DFT results

Within transition-state theory on optB88-vdW//r2SCAN+rVV10 (no better than guessing on published processes), the initial uptake of MoO2Cl2 after the inhibitor 2,2,6,6-tetramethyl-3,5-heptanedione (enol) (100 Pa; a layer with a one-molecule gap in each cell wherever it stays) on bare Mo(110) versus amorphous Si3N4 with 4.3 NH2 and 4.3 NH per nm² (at 10 Pa precursor) (remark: r2SCAN+rVV10 missed its lab check on sticking probabilities; first steps on ideal surfaces, not a film's selectivity; one patch of a glass that a learned potential made; the slab has a lower form; this approach missed its lab check on selectivity; uptake on Mo(110) may be too high) is found to have a log10(R_Mo(110)/R_Si3N4) for uptake at 250 °C of 2.7, a log10(R_Mo(110)/R_Si3N4) for uptake at 400 °C of 3.0 and a log10(R_Mo(110)/R_Si3N4) for uptake at 550 °C of 3.2.